DFT results

Crystal; Space group; Case; experiment; Theory; Remark; Result
bis(hydrazine)manganese(II) chloride (MnN4H8Cl2); C2/m; C_N defect, substitution level 1/12; -; DFT (r2SCAN); -; substitution energy 0.72 eV
cadmium sulphide (CdS); Pmmn; (010)-oriented surface, 6.4 Å thick film; bulk CdS (greenockite, P63mc): band gap = 2.4 eV; hybrid DFT (HSE06); -; computed band gap 2.66 eV
ordered Ba0.5Ca1.5Ge(110) surface; Pmc2_1; 8.6 Å thick film; -; r²SCAN+D3(BJ); -; electron affinity 1.99 eV
Nb2Co3Cu(010) surface; Ama2; 4.1 Å thick film; -; DFT (r2SCAN); -; magnetic moment 0.72 μB/atom
Ti4O5; I4/m; Sb substituting for Ti, 1 in 16; -; PET-OMat-S (machine-learned potential); -; substitution energy 6.35 eV
CaLa2Te3(10-10) surface; P-3m1; 7.8 Å thick film; -; DFT (LDA); -; work function 3.43 eV
ordered Sn0.5Ge0.5(10-10) surface; P6_3mc; H-terminated 15.0 Å slab; -; HSE12s; doubtful: this k-mesh is coarse for a metal; ionization potential 4.65 eV
Ba2Ge2As3P; C2; -; -; r²SCAN+D3(BJ); doubtful: it includes the strain energy of another functional's geometry; energy of mixing from BaGeP2 and BaGeAs2 in the I-42d structure 1.511 meV/atom
CuGa4AlO8; F-43m; neutral Al_Ga defect, cell size N_atoms = 28; -; DFT (LDA); -; density of states within about 0.4 eV of the Fermi level 0.474 states/eV per atom
ZrSe; Cmcm; -; -; hybrid DFT (HSE06); -; volume 19.6 Å³/atom
Rh3Cu3S8; R-3m; neutral S vacancy (next to 2 Cu and 2 Rh), 28-atom cell; -; r²SCAN+D3(BJ)+SOC; -; density of states within about 0.4 eV of the Fermi level 0.533 states/eV per atom
La2Pd6Zn(10-11) surface; P-3m1; 7.6 Å thick film; -; BEEF-vdW; -; work function 3.15 eV